Calculated properties

Within r²SCAN, ScCuAg in P4/mmm is found to have a bare intraband plasma frequency ħω_p of 4.32 eV, a lowest bare plasma energy over all polarisations of 3.55 eV, a lowest plasmon energy ħω_pl of 11.06 eV, a fraction of incident sunlight absorbed by an opaque specimen of 49 %, a T_vis of a 10 nm film of 25 % and an energy width ΔE of the hyperbolic window of 0.00 eV.

triclinic C10H12CdN10O12 in P-1, no. 2 was studied in r2SCAN+rVV10, where its calculated a_V (lowest direct gap) equals 1.24 eV and its bulk modulus under hydrostatic loading equals 18.4 GPa.

Within r2SCAN+rVV10, orthorhombic Y3SbP in Pnma, no. 62 is found to have an Y 4d electron count per atom (filled states) of 2.1, a DOS-weighted average of E − E_F over occupied Y 4d states of -2.18 eV, a Sb 5s electron count per atom (filled states) of 1.5, a DOS-weighted average of E − E_F over occupied Sb 5s states of -9.76 eV, a Sb 5p electron count per atom (filled states) of 3.8 and a DOS-weighted average of E − E_F over occupied Sb 5p states of -3.00 eV.

Within r2SCAN+rVV10 shifted to the HSE06 gap, CdBr in C2/m is found to have a n_∞ of 2.27, a clamped-ion dielectric permittivity ε(∞) of 5.17, a RI at 589 nm of 2.44, a long-wavelength birefringence of 0.277, a birefringence at 589 nm of 0.406 and a reciprocal dispersive power of 8.9.

Within r²SCAN, cubic HfCrRuAl in F-43m, no. 216 is found to have a rigidity modulus of 106 GPa, a Young's modulus (Y) of 263 GPa, a Poisson ratio of 0.24, a crystal density of 9.62 g/cm³, a bulk modulus under hydrostatic loading of 169 GPa and an A^U of 0.15.

Within r²SCAN, hexagonal CaIr6Ge3Si in P-6m2, no. 187 is found to have a ⟨V_Bader⟩(Ca) of 12.3 Å³, a ⟨V_Bader⟩(Ir) of 18.4 Å³, a ⟨V_Bader⟩(Ge) of 13.2 Å³ and a ⟨V_Bader⟩(Si) of 7.1 Å³.

Within r²SCAN, orthorhombic ScTi2Ir2 in Cmcm, no. 63 is found to have a nearest-neighbour bond length d(Ti–Ir) of 2.63 Å and a nearest-neighbour bond length d(Sc–Ir) of 2.73 Å.

Sc3Ni2CuZn3 in P-62m was studied in r²SCAN, where its Re(ε) at 633 nm equals -0.50 and its ε″(633 nm) equals 19.